Calculated properties

| formula | case | method | remark | result |
|---|---|---|---|---|
| amorphous In-Zn-O with In:Zn = 1:1 | O atom (bonded to 3 In and 1 Zn; 2.96 Å from the defect) at an O vacancy holding two H (charge +2; as one H on metal and a hydroxyl; the missing O was bonded to 3 In and 1 Zn; nearest metals Zn at 1.9 Å, In at 2.2 Å, In at 2.2 Å, In at 2.7 Å and Zn at 3.3 Å) | r²SCAN | such values missed their lab check; a learned potential made the glass; the structure isn't a minimum in HSE06 | electric quadrupole coupling constant C_Q of the O-17 nucleus -2.59 MHz; quadrupolar asymmetry parameter ηQ 0.29 |
| surface step CH3* + O* → CH2* + OH* on the (211) face of rhodium | - | harmonic transition-state theory on optB88-vdW//rev-vdW-DF2 | the same calculation in rev-vdW-DF2 missed its lab check on barriers | log10 of the forward rate constant in s⁻¹ at 200 °C, per site at unit coverages 0.7; log10 of the forward rate constant in s⁻¹ at 300 °C, per site at unit coverages 2.7; log10 of the forward rate constant in s⁻¹ at 400 °C, per site at unit coverages 4.1; log10 of the site-normalized backward rate constant in s⁻¹ at unit coverages, 300 °C 1.1 |